Calculated properties

At the r²SCAN level, IrSiTa2(110) (space group P4_2/n) shows a workfunction of 4.20 eV. At the r²SCAN level, C3N6Ti2(11-20) (space group R-3c) shows a workfunction of 4.31 eV. At the r²SCAN level, GaMn2Sb(001) (space group P4/nmm) shows a workfunction of 4.74 eV. At the r²SCAN level, B3Cr5(213) (space group I4/mcm) (spin-unpolarized) shows a workfunction of 4.71 eV. In experiments on B3Cr5 (I4/mcm), the work function is 2.74 eV (298 K). According to r²SCAN, La3Mn2N6(118) (space group I4/mmm) has a workfunction of 2.64 eV. At the r²SCAN level, Cr2GeN(023) (space group Cmcm) shows a workfunction of 4.48 eV. At the r²SCAN level, B2 BeTi(111) shows a workfunction of 3.93 eV. According to r²SCAN, GaO2Sn(01-12) (space group R-3m) has a workfunction of 4.07 eV. At the r²SCAN level, Fe3GeMn2(10-12) (space group P6_3/mmc) shows a workfunction of 3.88 eV. At the r2SCAN+rVV10 level, Co2PdSe12Ta4(20-1) (space group C2/m) (spin-unpolarized) shows a workfunction of 5.29 eV. At the r²SCAN level, the (100) surface of MnCoB (space group Pmma) shows a workfunction of 4.32 eV. According to r2SCAN+rVV10, SbSn2Tl(100) (space group Pmmn) has a workfunction of 4.27 eV. At the r²SCAN level, AlAu5Li2(041) (space group Pbam) shows a workfunction of 4.43 eV. At the r²SCAN level, Mn2Ni(100) (space group Pnma) shows a workfunction of 4.10 eV. At the r²SCAN level, MnMo3(001) (space group P4/nmm) shows a workfunction of 3.80 eV. According to r²SCAN, Ga2Ge2Te(105) (space group I4_1/amd) has a workfunction of 4.60 eV.